When ScBiO3 (Cc) (-2.4% biaxial strain in the (100) plane) is calculated with GGA-PBEsol, the a-axis lattice constant is 9.944 Å, the unit cell dimension b is 5.644 Å, the c is 9.781 Å, the ρ is 7.668 g/cm³, the ⟨dNN⟩ is 2.094 Å and the shortest O–neighbor distance in the first coordination shell is 2.059 Å. We ran r²SCAN on Ba4InNbO8 (C2/m) ((100) biaxial strain, ε = +1%) and found that its a-axis lattice constant is 13.98 Å, its unit cell dimension b is 4.184 Å, its c is 8.444 Å, its ρ is 6.245 g/cm³, its ⟨dNN⟩ is 2.221 Å and its shortest In–neighbor distance in the first coordination shell is 2.092 Å. When Tl2Fe2O3 (P2_1/c) is calculated with PBE+U, the a-axis lattice constant is 6.123 Å, the unit cell dimension b is 6.218 Å, the c is 6.646 Å and the interaxial angle β in the conventional cell is 111.9 °. We ran PBE+D3(BJ) on WS3 (P4/ncc) and found that its a-axis lattice constant is 5.818 Å, its c is 11.07 Å, its ρ is 4.965 g/cm³, its ⟨dNN⟩ is 2.198 Å and its closest interatomic contact involving tungsten is 2.119 Å.